Computed values

SnWO5 (space group I4mm) / PBEsol (remark: doubtful: it includes the strain energy of another functional's geometry) / formation energy per atom: -1.74 eV atom⁻¹
Al3PAs2 (space group P3m1) / PBEsol / formation energy per atom: -0.47 eV atom⁻¹
Y2CoCrO6 (space group P21/c) / PBE+U / formation energy per atom: -2.93 eV atom⁻¹
Mg4ZnO5 (space group R-3m) / vdW-DF (remark: doubtful: it includes the strain energy of another functional's geometry) / formation energy per atom: -2.64 eV atom⁻¹
thorium diarsenide (space group P4/nmm) / vdW-DF-cx (remark: doubtful: it includes the strain energy of another functional's geometry) / formation energy per atom: -1.08 eV atom⁻¹
SnSe2 (space group I-42d) / SevenNet-l3i5+D3(BJ) (machine-learned potential) / formation energy per atom: -0.30 eV atom⁻¹; vs measured: SnSe2 (P-3m1): formation enthalpy -124.7 kJ/mol, or -0.4308 eV/atom (298 K)
Pb2ZrTiO6 (space group P4/mmm) / PBEsol / formation energy per atom: -2.41 eV atom⁻¹
K4PtNiH4 (space group P4/mmm) / AM05 (remark: doubtful: it includes the strain energy of another functional's geometry) / formation energy per atom: -0.07 eV atom⁻¹
CdCuSSe (space group Pmm2) / PBEsol / formation energy per atom: -0.31 eV atom⁻¹
Sr2NiIn2O6 (space group Cmce) / PBE+U / formation energy per atom: -2.12 eV atom⁻¹
GeBi2S2Te2 (space group Cm) / MACE-MPA-0 (machine-learned potential) / formation energy per atom: -0.16 eV atom⁻¹
SnGeS4, free-standing 2D crystal / SCAN (remark: doubtful: it includes the strain energy of another functional's geometry) / formation energy per atom: -0.31 eV atom⁻¹
Pb2ZrSnO6 (space group Pmm2) / PBE (remark: doubtful: it includes the strain energy of another functional's geometry) / formation energy per atom: -1.93 eV atom⁻¹
WReS4 (space group P-6m2) / rev-vdW-DF2 / formation energy per atom: -0.67 eV atom⁻¹
Y3Sc3FeSb2 (space group Amm2) / PBEsol / formation energy per atom: -0.62 eV atom⁻¹
Hg6S3Se2Te (space group P3m1) / r2SCAN (remark: doubtful: it includes the strain energy of another functional's geometry) / formation energy per atom: -0.18 eV atom⁻¹